## half-Heusler ScAuSn (F-43m), uniaxial strain ε = +1.5% along [001]
PBE results
minimum optical phonon frequency ω_min at the Γ point (imaginary modes negative): 142.5 cm^-1

## Al2TaNbO8 (Cm), ε_biax = -2% in the (010) plane
MACE-MPA-0 (machine-learned potential) results
average volume per atom: 12 Å^3/atom

## ordered ZnSe0.5Te0.5 (P3m1), P = 6 GPa
PBEsol results
cell parameter a: 4.010 Å
lattice constant c: 6.620 Å
calculated density: 6.077 g/cm^3
average nearest-neighbor distance: 2.421 Å
d_min(Zn–first shell): 2.374 Å
d_max from Zn to its first coordination shell: 2.554 Å

## Y2InGaO6 (P-6m2), P = 4 GPa
PBE results
average volume per atom: 13 Å^3/atom